Relaxed structures from a DFT study of a free-standing (111) film of 5 cation layers cut from polar orthorhombic (Pca21) Hf0.5Zr0.5O2; polar axis c, Hf and Zr in alternate planes, with 5 H2O taken up on each face per 45 Å² cell

They can include metastable forms, forms that only their symmetry keeps from distorting, and reference structures, such as a clean host or a free molecule. Many lattices were held, and may come from another functional. Learned potentials proposed many of the starting structures, and made any amorphous part.

A film (20 H, 10 Hf, 50 O and 10 Zr atoms), relaxed in r2SCAN+rVV10:
90
Lattice="7.1419 0 0 3.5415 6.3552 0 0 0 34.2" pbc="T T F"
H 7.769 1.272 6.995
O 7.172 0.701 7.488
H 3.727 4.969 8.049
H 5.842 1.569 8.129
H 0.474 0.622 8.376
H 4.639 2.606 8.552
H 2.37 3.381 8.641
O 3.746 4.247 8.691
O 5.126 1.784 8.773
H 7.915 3.433 8.774
H 5.806 4.263 8.843
O 8.694 2.842 8.865
H 8.474 5.854 9.078
O 6.589 4.735 9.159
H 5.434 6.018 9.444
O 1.13 0.156 9.843
O 8.794 5.809 9.987
O 3.619 2.61 10.587
Zr 3.5 4.747 10.805
O 6.93 2.528 10.937
Zr 1.821 1.792 11.026
Hf 5.246 1.399 11.061
Hf 7.15 4.623 11.186
O 3.417 0.282 11.658
O 8.981 3.85 11.756
O 5.187 4.511 11.804
O 6.533 0.061 12.068
O 1.593 1.53 13.017
O 4.775 2.027 12.957
O 7.189 4.584 13.344
Zr 3.485 0.486 13.866
O 3.372 4.499 13.943
Zr 5.351 3.715 13.964
Hf 7.146 0.271 14.08
Hf 8.812 3.409 14.059
O 6.966 2.288 14.654
O 5.394 5.82 14.667
O 5.2 0.079 14.773
O 2.953 2.093 15.093
O 8.261 4.056 15.908
O 5.143 3.521 15.994
O 7.215 0.23 16.277
Zr 7.033 2.479 16.821
O 3.378 0.149 16.893
Zr 8.923 5.718 16.934
Hf 5.217 5.405 17.006
Hf 3.588 2.285 17.087
O 5.419 1.447 17.64
O 3.362 4.296 17.616
O 1.617 2.097 17.736
O 6.497 4.097 18.062
O 4.638 6.058 18.859
O 8.713 5.526 18.974
O 3.641 2.252 19.243
Zr 1.791 1.372 19.846
O 6.933 2.144 19.843
Zr 3.447 4.496 19.826
Hf 5.236 1.058 19.993
Hf 7.136 4.266 20.035
O 6.884 6.296 20.489
O 8.961 3.434 20.598
O 5.184 4.087 20.714
O 10.025 6.104 21.082
O 4.595 1.705 21.827
O 1.589 1.155 21.892
O 7.246 4.332 22.236
Zr 3.379 0.11 22.634
O 3.275 4.141 22.845
Hf 8.734 3 22.924
Zr 5.327 3.395 22.887
Hf 3.526 6.323 23.066
O 6.873 2.015 23.358
O 5.336 5.456 23.428
O 8.651 6.195 23.768
O 2.773 1.612 24.041
H 8.559 5.373 24.339
H 3.49 2.051 24.571
O 4.819 3.002 24.877
O 8.435 3.851 24.856
H 5.473 2.414 25.293
H 9.272 3.873 25.338
O 3.658 6.216 25.289
H 4.502 5.878 25.698
H 7.029 0.675 25.795
H 7.546 2.842 25.877
H 5.384 4.245 25.882
H 6.555 5.231 26.054
O 7.021 2.219 26.448
O 5.701 5.003 26.438
H 6.72 2.73 27.205

A film (20 H, 10 Hf, 50 O and 10 Zr atoms), relaxed in r2SCAN+rVV10:
90
Lattice="7.1419 0 0 3.5415 6.3552 0 0 0 34.8" pbc="T T F"
H 7.443 1.326 6.981
O 7.285 0.97 7.859
H 7.925 1.438 8.437
H 5.883 1.608 8.705
H 3.723 5.069 8.72
H 4.659 2.584 9.144
H 2.341 3.371 9.202
O 5.152 1.763 9.343
O 3.719 4.284 9.284
O 8.657 2.836 9.409
H 7.892 3.466 9.385
H 5.805 4.254 9.442
O 6.616 4.69 9.742
H 8.459 5.866 9.69
H 5.351 6.073 9.974
O 1.099 0.155 10.487
O 8.768 5.806 10.602
O 3.608 2.59 11.149
Zr 3.496 4.75 11.403
O 6.923 2.523 11.545
Zr 1.811 1.776 11.635
Hf 5.24 1.397 11.67
Hf 7.139 4.621 11.788
O 3.408 0.277 12.276
O 8.975 3.842 12.346
O 5.178 4.488 12.405
O 6.523 0.056 12.677
O 1.584 1.524 13.625
O 4.759 2.023 13.56
O 7.182 4.574 13.948
Zr 3.475 0.477 14.474
O 3.363 4.49 14.547
Zr 5.345 3.707 14.568
Hf 7.137 0.261 14.686
Hf 8.804 3.402 14.665
O 6.955 2.279 15.26
O 5.385 5.81 15.27
O 5.192 0.071 15.381
O 2.942 2.085 15.702
O 8.252 4.046 16.515
O 5.134 3.513 16.601
O 7.206 0.219 16.884
Zr 7.022 2.469 17.427
O 3.368 0.138 17.499
Zr 8.913 5.708 17.542
Hf 5.207 5.394 17.615
Hf 3.576 2.274 17.695
O 5.409 1.437 18.247
O 3.351 4.285 18.225
O 1.605 2.086 18.345
O 6.487 4.085 18.672
O 4.628 6.045 19.47
O 8.702 5.516 19.583
O 3.629 2.239 19.854
Zr 3.434 4.483 20.436
Zr 1.779 1.36 20.457
O 6.92 2.131 20.455
Hf 5.223 1.045 20.606
Hf 7.122 4.254 20.647
O 6.872 6.283 21.102
O 8.948 3.423 21.209
O 5.17 4.073 21.325
O 10.011 6.09 21.694
O 4.583 1.69 22.441
O 1.575 1.143 22.503
O 7.23 4.316 22.849
Zr 3.365 0.096 23.247
Hf 8.718 2.986 23.537
Zr 5.312 3.381 23.501
O 3.259 4.127 23.459
Hf 10.652 6.308 23.679
O 6.859 2 23.974
O 5.321 5.442 24.04
O 8.635 6.179 24.382
O 2.758 1.597 24.654
H 8.544 5.358 24.954
H 3.475 2.036 25.184
O 4.803 2.989 25.49
O 8.421 3.835 25.471
H 5.457 2.403 25.908
O 3.641 6.197 25.903
H 9.259 3.858 25.952
H 4.487 5.861 26.31
H 7.015 0.657 26.407
H 7.531 2.825 26.485
H 5.37 4.231 26.499
H 6.543 5.216 26.668
O 7 2.203 27.052
O 5.688 4.99 27.052
H 6.715 2.706 27.819

A film (20 H, 10 Hf, 50 O and 10 Zr atoms), relaxed in r2SCAN+rVV10:
90
Lattice="7.1419 0 0 3.5415 6.3552 0 0 0 34.3" pbc="T T F"
H 7.771 1.28 7.013
O 7.176 0.708 7.507
H 5.847 1.577 8.147
H 3.734 4.978 8.066
H 0.479 0.63 8.394
H 4.645 2.616 8.57
H 2.378 3.389 8.655
O 3.754 4.256 8.709
O 5.131 1.794 8.791
H 7.924 3.441 8.789
O 8.702 2.85 8.878
H 5.814 4.273 8.86
H 8.482 5.864 9.096
O 6.597 4.746 9.177
H 5.442 6.029 9.461
O 1.138 0.166 9.86
O 8.802 5.819 10.005
O 3.627 2.619 10.606
Zr 3.508 4.756 10.823
Zr 1.828 1.802 11.044
O 6.938 2.538 10.954
Hf 5.255 1.409 11.078
Hf 7.158 4.633 11.204
O 3.426 0.292 11.677
O 8.989 3.86 11.773
O 5.196 4.522 11.822
O 6.543 0.071 12.085
O 1.603 1.541 13.035
O 4.785 2.037 12.976
O 7.198 4.592 13.362
Zr 3.496 0.495 13.884
Zr 5.361 3.724 13.982
O 3.382 4.509 13.96
Hf 7.157 0.281 14.097
Hf 8.822 3.419 14.077
O 6.978 2.297 14.674
O 5.404 5.83 14.684
O 5.211 0.088 14.791
O 2.965 2.103 15.111
O 8.274 4.064 15.929
O 5.156 3.531 16.013
O 7.226 0.237 16.296
Zr 7.047 2.488 16.841
O 3.392 0.156 16.91
Hf 5.231 5.414 17.025
Zr 8.936 5.727 16.955
Hf 3.599 2.291 17.103
O 3.375 4.302 17.635
O 5.431 1.457 17.658
O 1.63 2.103 17.755
O 6.51 4.104 18.084
O 4.655 6.062 18.881
O 8.728 5.537 18.993
O 3.654 2.259 19.264
Zr 3.462 4.494 19.837
Zr 1.804 1.378 19.872
O 6.946 2.147 19.866
Hf 5.243 1.069 20.014
Hf 7.146 4.273 20.06
O 6.902 6.302 20.515
O 8.974 3.443 20.614
O 5.193 4.09 20.74
O 10.039 6.108 21.094
O 1.612 1.158 21.913
O 4.606 1.707 21.858
O 7.259 4.341 22.254
Zr 3.408 0.113 22.665
Zr 5.344 3.404 22.931
O 3.289 4.143 22.872
Hf 8.746 3.006 22.955
Hf 3.526 6.325 23.051
O 6.877 2.009 23.352
O 5.347 5.472 23.455
O 8.692 6.185 23.812
O 2.774 1.597 24.086
H 8.551 5.338 24.352
H 3.514 2.025 24.594
O 8.363 3.853 24.823
O 4.812 2.996 24.893
O 0.331 0.023 25.335
H 5.504 2.588 25.44
H 4.83 6.241 25.355
H 9.105 3.87 25.49
H 7.3 0.912 25.782
H 7.525 2.971 25.777
H 3.816 3.611 26.085
O 7.029 2.323 26.386
H 3.257 4.933 26.577
O 3.109 3.982 26.675
H 7.283 2.538 27.287
